Crystal & Symmetry & Theory & Remark & ΔHf [eV/atom] \\
\hline
In2Ga2P3Sb & Cm & DFT (PBE) & - & -0.2 \\
Zr3TaC4 & No. 221 & LAK & doubtful: it includes the strain energy of another functional's geometry & -0.9 \\
Mn2FeNi3 & No. 47 & DFT (PBEsol) & doubtful & 0.0 \\
Sc2BiAlO6 & No. 8 & DFT (PBEsol) & - & -2.8 \\
cadmium osmate (Cd2Os2O7) & No. 227 & DFT (PBEsol) & - & -1.1 \\
IrPt3GeSi3 & No. 6 & DFT (PBEsol) & - & -0.7 \\
ordered Sn0.25Si0.25Ge0.5 & No. 156 & PET-OMat-S (machine-learned potential) & - & 0.1 \\
ordered Hf0.25Ti0.75Si & No. 25 & LAK & doubtful: it includes the strain energy of another functional's geometry & -0.4 \\
Sn3ZnO4 & No. 160 & MACE-MPA-0 (machine-learned potential) & doubtful: it includes the strain energy of another functional's geometry & -1.3 \\
PtGe4Se2Te3 & Cm & DFT (PBEsol) & - & -0.1 \\
Pb2SnTiO6 & No. 25 & LAK & doubtful: it includes the strain energy of another functional's geometry & -2.2 \\
InTaSe4 & No. 10 & PBE+D3(BJ) & - & -0.5 \\